First-principles data

Crystal & Symmetry & Case & Theory & Result & measured \\
\hline
SrCa$_2$LaNi & P4/mmm & (100) plane strained biaxially by -2.25% & PBEsol & electronic DOS in a window of about ±0.2 eV centered on the Fermi energy 0.798 states/eV per atom; strain energy E$_s$ 7.517 meV per atom; average in-plane stress (tensile positive) -1.651 GPa & - \\
BaSnAs & P2$_1$/m & - & SevenNet-0 (machine-learned potential) & atomic volume 32.4 Å3/atom & - \\
Ba$_2$CaSbBr$_2$Cl & P4/mmm & - & PBEsol & theoretical direct band gap 0.816 eV & - \\
ZnPd$_5$As & P4/mmm & cell parameters taken from MgPd$_5$As & PBEsol+SOC & electronic DOS in a window of about ±0.2 eV centered on the Fermi energy 0.457 states/eV per atom & - \\
La$_2$YLuPSbBi$_2$ & Pm & - & PBEsol & formation energy -1.10 eV per atom & - \\
B2PAs & P-4m2 & -0.75% biaxial strain in the (100) plane & r2SCAN & atomic volume 12.5 Å3/atom & - \\
K2LiScI6 & I4/m & - & PET-OMat-S (machine-learned potential) & formation energy -1.44 eV per atom & - \\
Sr$_2$YScNi$_4$Zn$_2$ & C222 & - & LDA & electronic DOS in a window of about ±0.2 eV centered on the Fermi energy 0.634 states/eV per atom & - \\
SnSiSSe$_3$ & P3m1 & - & rVV10 & K$_0$ 37 GPa & - \\
Cs$_2$Li$_2$SnO$_4$ & C2/m & - & HSE06 & theoretical band gap 4.26 eV & - \\
Hf$_2$ZrSe$_2$Te$_4$ & P3m1 & -0.8% strain applied along the [11$\bar{2}$0] axis & mBEEF & electronic DOS in a window of about ±0.2 eV centered on the Fermi energy 0.165 states/eV per atom & - \\
ceria (CeO$_2$) & - & - & mTASK & theoretical band gap 2.62 eV & band gap = 3.2 eV (approximate value) \\